bare Si(100), with buckled dimers (p(2×2)), O atom (bonded to H and C) of intact adsorbed acetylacetone (enol), coverage 0.85 per nm² by r2SCAN ΔSCF on r2SCAN+rVV10 geometries (remark: at best metastable, as a reacted form is lower) -> O 1s XPS binding energy referred to the vacuum level of the surface before adsorption and calibrated to a single measured peak 537.04 eV
hydroxylated α-Al2O3(0001) surface with 15.3 bridging OH groups per nm², surface O atom (bonded to H and 2 Al, and to Al of the adsorbate; donating 2 H bonds to O; 0.1 Å above the adsorbate-free surface's top heavy atom) beside the adsorbed product of the step O-AlMe2* + H2O → O-AlMe(OH)* + CH4 (earlier: AlMe3 monomer binds at O-H and loses Me as CH4), surface coverage 0.73 nm⁻² by r2SCAN ΔSCF on r2SCAN+rVV10 geometries (remark: its lab check passed, but had no case like this; the product may have lower forms) -> O 1s XPS binding energy referred to the vacuum level of the surface before adsorption and calibrated to a single measured peak 536.22 eV, ΔEB(O 1s) relative to the substrate line 1.98 eV, initial-state component of the O 1s binding energy shift with respect to the substrate line 1.36 eV, O 1s XPS shift due to final-state effects, measured from the substrate's own peak 0.62 eV
gaseous butanal, O atom (bonded to C), one molecule in free space by HSE06 ΔSCF on r2SCAN+rVV10 geometries -> O 1s binding energy (referenced to the vacuum level, calibrated to one measured line) 538.20 eV, O 1s binding energy shift relative to O bonded to 2 H in gas-phase H2O -1.70 eV
hydroxylated monoclinic HfO2(-111), with 2.3 terminal OH and 2.3 bridging OH per nm², surface O atom (bonded to H and Hf, and to Si of the adsorbate; 0.2 Å above the adsorbate-free surface's top heavy atom) beside intact adsorbed Si(nPr)Cl3, coverage 0.76 per nm² by r2SCAN ΔSCF on r2SCAN+rVV10 geometries (remark: its lab check passed, but had no case like this; at best metastable, as a reacted form is lower) -> O 1s XPS binding energy referred to the vacuum level of the surface before adsorption and calibrated to a single measured peak 538.15 eV, ΔEB(O 1s) relative to the substrate line 2.95 eV, initial-state component of the O 1s binding energy shift with respect to the substrate line 1.79 eV, O 1s XPS shift due to final-state effects, measured from the substrate's own peak 1.16 eV
gaseous tetraisopropoxohafnium (Hf(OiPr)4), O atom (bonded to C and Hf; one of 4 alike), one molecule in free space by PBEsol ΔSCF on r2SCAN+rVV10 geometries (remark: its lab check passed, but lacked some of these elements) -> O 1s binding energy (referenced to the vacuum level, calibrated to one measured line) 536.52 eV, O 1s binding energy shift relative to O bonded to 2 H in gas-phase H2O -3.38 eV
gaseous ruthenium tetroxide (RuO4), O atom (bonded to Ru; one of 4 alike), one molecule in free space by r2SCAN ΔSCF on r2SCAN+rVV10 geometries (remark: its lab check passed, but lacked some of these elements) -> O 1s binding energy (referenced to the vacuum level, calibrated to one measured line) 539.31 eV, O 1s binding energy shift relative to O bonded to 2 H in gas-phase H2O -0.59 eV, initial-state contribution to the O 1s core-level shift relative to O bonded to 2 H in gas-phase H2O 2.52 eV, final-state component ΔE_final of the O 1s shift from O bonded to 2 H in H2O gas -3.11 eV
clean NiAl(110) surface, O atom (bonded to C; one of 2 alike) of intact adsorbed CoCp(CO)2, surface coverage 1.08 nm⁻² by r2SCAN ΔSCF on r2SCAN+rVV10 geometries (remark: its lab check passed, but had no case like this) -> binding energy Eb of the oxygen 1s level with respect to the Fermi energy after calibration to one experimental line 531.27 eV
TaN(100) (cubic, clean, distorted), O atom (bonded to H and C, and to Ta of the surface) of intact adsorbed HCOOH, surface coverage 0.65 nm⁻² by r2SCAN ΔSCF on r2SCAN+rVV10 geometries (remark: its lab check passed, but had no case like this; the thin slab distorts; the surface is metastable, as it has a lower form; the slab is probably too thin, so it may be 0.4 eV off; at best metastable, as a reacted form is lower) -> binding energy Eb of the oxygen 1s level with respect to the Fermi energy after calibration to one experimental line 533.61 eV